Computed values

| Formula | Symmetry | Theory | Shear modulus [GPa] | Young's modulus of elasticity [GPa] |
|---|---|---|---|---|
| ZnAl intermetallic | P6$_3$/mmc, hexagonal | r²SCAN | 36 | 95 |
| Rh$_3$Bi$_2$ intermetallic | R-3m, rhombohedral | r²SCAN | 49 | 131 |
| LiScMo$_3$O$_8$ (lithium scandium molybdenum oxide) | P6$_3$mc, hexagonal | r²SCAN+U | 85 | 219 |
| BaY2S4 | Pnma | r²SCAN | 35 | 88 |